Simulation summary

G₀W₀@r2SCAN run on cubic BaNbO₃, start: r²SCAN finished: quasiparticle residue ZF at the Fermi surface in G₀W₀ starting from r2SCAN = 0.64, G0W0 band narrowing at the Fermi level (r2SCAN starting point) = 9 %, G0W0 occupied bandwidth (r2SCAN starting point) = 1.01 eV